Simulation summary

Formula & Theory & Remark & Trans-sheet penetration energy barrier measured from the as-landed position [eV] \\
\hline
one Ni atom on free-standing monolayer h-BN with a single B vacancy, at 4% biaxial tension & rev-vdW-DF2 on r²SCAN+rVV10 geometries & not checked against measurements; assumes that the spin changes freely; leaving the opening costs more & 0.45 \\